DFT results

formula & symmetry & system & method & result \\
\hline
monoclinic Ra$_{2}$ZnBi$_{2}$ & C2/c & neutral native Zn interstitial (Zn$_{\mathrm{i}}$), 30-atom cell & vdW-DF2 & calculated gap between filled and empty levels 0.146 eV \\
tetragonal FeCo$_{2}$Al$_{3}$ & P4/mmm & (110)-oriented surface, 6.0 Å film & r2SCAN meta-GGA & density of states within about 0.2 eV of the Fermi level 0.474 states/eV per atom; spin polarisation near the Fermi level -12.91 %; largest spin moment on one atom 2.572 μB \\
tetragonal Sc$_{3}$CoCu$_{2}$ & P4/mmm & - & HSE06 hybrid DFT & calculated band gap 0.00 eV \\
Mg2SiO4 & Cmc21 & H substituting for O (site 1 of 4), 1 in 24 & DFT (PBEsol) & substitution energy 6.92 eV \\
hexagonal Ba$_{3}$ZrRu$_{2}$O$_{9}$ & P6$_{3}$/mmc & - & r2SCAN+rVV10 & density of states within about 0.4 eV of the Fermi level 0.459 states/eV per atom \\
tetragonal La$_{3}$ScZn$_{4}$ & P4/mmm & - & HSE03 & calculated band gap 0.00 eV \\
Ni2Zr3Ge4 & C2/m & (010) surface, 8.0 Å film & DFT (PBEsol) & density of states within about 0.2 eV of the Fermi level 0.533 states/eV per atom \\
monoclinic ordered MoSe$_{0.5}$Te$_{1.5}$ & Pm & 2D sheet, 2 layers & SG4 & calculated band gap 0.00 eV \\
CaAg2Zn2 & I4/mmm & (100) surface, 6.3 Å film & r2SCAN+D3(BJ) & density of states within about 0.2 eV of the Fermi level 0.367 states/eV per atom \\
Y2OS2 & P21/c & (001) surface, 13.4 Å film & DFT (PBEsol) & calculated smallest direct gap 2.538 eV \\
monoclinic AgIn$_{2}$Te$_{3}$I & Cm & - & HSE06 hybrid DFT & calculated band gap 1.26 eV \\
Fe6Co5Ni & - & (10-10) film, about 10 Å thick ({211} on the underlying cubic axes) & r2SCAN meta-GGA & calculated band gap 0.00 eV \\